transition-state theory on optB88-vdW//r²SCAN+rVV10 run on bare W(110), reaction [CH3O3S]* + MoCl5 → Cl* + [CH3O3S]MoCl4* at a full inhibitor layer of methanesulfonic acid (bound by MeSO3H → CH3SO3* + ½ H2; 6.1 per nm²), less one molecule per cell,, 1.48 nm² cell, gas at 10 Pa (remark: not checked against measurements; the product can fall back, so it assumes a further step that takes 1 s; the reference layer relaxed to a lower form; with estimated vibrations) finished: log10 of the net rate per site in s⁻¹ at 250 °C, ignoring competing reactions = -15.8, log10 of the net rate per site in s⁻¹ at 400 °C, ignoring competing reactions = -12.1, log10 of the net rate per site in s⁻¹ at 550 °C, ignoring competing reactions = -11.7
rev-vdW-DF2 run on reaction Ru(EtCp)(dmpd)* + O* → Ru(EtCp)* + CH3C(CH2)CHC(CH3)CH2O* on Ru(0001), dmpd: 2,4-dimethylpentadienyl (remark: this method puts whole depositions too far uphill; an adsorbed state has a lower form, perhaps behind a barrier) finished: ΔE of reaction with adsorbates at infinite separation = -1.68 eV